Simulation summary

Cd$_{2}$Cl$_{2}$O$_{2}$Zn in C2/m, no. 12 by SevenNet-l3i5 (machine-learned potential) -> bulk modulus 55 GPa
CdHgS$_{4}$Zn$_{2}$ in Aem2, no. 39 by Stillinger-Weber (force field) -> bulk modulus 72 GPa
IrNb$_{5}$ in C2/m, no. 12 by r²SCAN -> bulk modulus 210 GPa
AlIn$_{4}$N$_{5}$ in Cm, no. 8 by PET-OMat-S+D3(BJ) (machine-learned potential) -> bulk modulus 137 GPa